Calculated properties

Q: What does MACE-MPA-0 (machine-learned potential) give for TiMg2GeO6 (space group R3)?
A: The shear modulus (Hill average) is 82.33 GPa, the Young's modulus (Hill average) is 210.4 GPa, the highest zone-centre vibration of the computed cell is 684.2 cm⁻¹, the energy of mixing from MgGeO3 and MgTiO3 in the R-3 structure is 27.67 meV/atom, the Poisson's ratio (Hill average) is 0.278 and the longitudinal speed of sound in a polycrystal is 7.932 km/s.

Task: estimate the SevenNet-l3i5+D3(BJ) (machine-learned potential) result for BiSbO2Br2 (space group Imma).
Answer: shear modulus (Hill average) 21.17 GPa, Young's modulus (Hill average) 53.32 GPa, highest zone-centre vibration of the computed cell 517.4 cm⁻¹, energy of mixing from BiOBr and SbOBr in the P4/nmm structure -23.61 meV/atom and Poisson's ratio (Hill average) 0.259

Task: estimate the PET-OMAD-S (machine-learned potential) result for Cs2TeBr3Cl3 (space group Fmm2).
Answer: shear modulus (Hill average) 5.61 GPa, Young's modulus (Hill average) 14.34 GPa, highest zone-centre vibration of the computed cell 255.3 cm⁻¹, energy of mixing from Cs2TeCl6 and Cs2TeBr6 in the Fm-3m structure 3.170 meV/atom, Poisson's ratio (Hill average) 0.279 and longitudinal speed of sound in a polycrystal 2.129 km/s

Task: estimate the GGA-PBE result for NbTa2N3 (space group R32).
Answer: shear modulus (Hill average) 232.1 GPa, Young's modulus (Hill average) 563.9 GPa, highest zone-centre vibration of the computed cell 565.1 cm⁻¹ and energy of mixing from TaN and NbN in the P-6m2 structure -3.150 meV/atom